Calculated properties

Compound & Symmetry & Case & Theory & Remark & Result \\
\hline
1T-TiSe2 & P-3m1 & - & r²SCAN-L & - & density of states within about 0.4 eV of the Fermi level 0.327 states/eV per atom \\
V2WMoSi8 & P2/m & Ti substituting for V (site 2 of 2), 1 in 4 & HSE12s+SOC & - & density of states within about 0.4 eV of the Fermi level 0.261 states/eV per atom \\
VFe14Ir & Cmmm & neutral Fe vacancy (site 3 of 6), 32-atom cell & DFT (PBEsol) & doubtful & density of states within about 0.4 eV of the Fermi level 0.908 states/eV per atom; spin polarisation near the Fermi level 10.23 %; net spin moment of the cell 57.84 μB; largest spin moment on one atom 2.458 μB \\
Y3PdIn5 & P-62m & - & DFT (r2SCAN) & - & density of states within about 0.4 eV of the Fermi level 0.314 states/eV per atom \\
Pd3SeSTe4 & Cm & Bi substituting for Te (site 1 of 4), 1 in 12 & LAK & - & density of states within about 0.4 eV of the Fermi level 0.422 states/eV per atom \\
Sr4PdZn3 & Pmm2 & - & DFT (r2SCAN) & - & density of states within about 0.4 eV of the Fermi level 0.663 states/eV per atom \\
TaRuRhGa & I-4m2 & Zn substituting for Ga, 1 in 8 & BEEF-vdW & - & density of states within about 0.4 eV of the Fermi level 0.345 states/eV per atom \\
TiZr2Ga2 & P4/mbm & - & DFT (PBEsol) & - & density of states within about 0.4 eV of the Fermi level 1.031 states/eV per atom; spin polarisation near the Fermi level 0.69 %; shear modulus (Hill average) 77.60 GPa; Young's modulus (Hill average) 192.4 GPa; elastic constant C11 215.9 GPa; elastic constant C12 71.52 GPa \\
ScZrRu2 & Fm-3m & Ru_{Zr}^{0}, 32-atom supercell & DFT (r2SCAN) & doubtful: the average over energy may be far from the value at the Fermi level itself, and can even change the other way & density of states within about 0.4 eV of the Fermi level 0.480 states/eV per atom \\
Sc3Sb2Te & P63/mmc & - & DFT (PBEsol) & - & density of states within about 0.4 eV of the Fermi level 0.392 states/eV per atom \\
niobium & P63/mmc & - & hybrid DFT (HSE06) & - & density of states within about 0.4 eV of the Fermi level 0.631 states/eV per atom \\
Pd2CuSn & P4/mmm & neutral Sn vacancy, 32-atom cell & r²SCAN+D3(BJ) & - & density of states within about 0.4 eV of the Fermi level 0.367 states/eV per atom \\